Computed values

r²SCAN+D3(BJ) run on Ga3In3SeS2Te3 (P1, #1) (remark: without LO-TO splitting) finished: highest Γ-point phonon frequency = 303 cm-1